MgO (P3m1) was studied in DFT (r2SCAN), where its theoretical non-polar reference's band gap equals 5.68 eV. Within DFT (r2SCAN), RhP₃O₉ (Cc) is found to have a theoretical non-polar reference's band gap of 2.38 eV. Within DFT (r2SCAN), ScBiS₃ (R3c) is found to have a theoretical non-polar reference's band gap of 0.55 eV. SrBiO2(NO3) (Cm) was studied in DFT (r2SCAN), where its theoretical non-polar reference's band gap equals 0.35 eV.